Simulation summary

DFT-r2SCAN run on As substituting for Si at the Σ19 (331)[1-10] symmetric tilt grain boundary in diamond-cubic Si, substituting for Si 1.2 Å from the boundary plane, charge +1, one solute atom per 0.97 nm² (remark: not checked against measurements; no finite-size charge correction) finished: segregation energy from a substitutional site in bulk Si (negative if bound) = -0.10 eV